Calculated properties

1. chalcopyrite ZnSnN2: r2SCAN meta-GGA bulk elastic modulus 152 GPa
2. C14H22CoN4O10 (space group #2): r2SCAN+rVV10 bulk elastic modulus 18 GPa
3. Sr4Pd3Sn (space group Pmm2): r2SCAN meta-GGA bulk elastic modulus 37 GPa
4. Zn4P6N12Te (space group #217): r2SCAN meta-GGA bulk elastic modulus 167 GPa
5. EuHo2S4 (space group #62): r2SCAN meta-GGA bulk elastic modulus 64 GPa
6. MgZrPt2Al2 (space group #164): r2SCAN meta-GGA bulk elastic modulus 143 GPa
7. C4H6CaN6O8P2 (space group #14): r2SCAN+rVV10 bulk elastic modulus 21 GPa
8. Ba3Pd2Bi4 (space group #12): r2SCAN+rVV10 bulk elastic modulus 44 GPa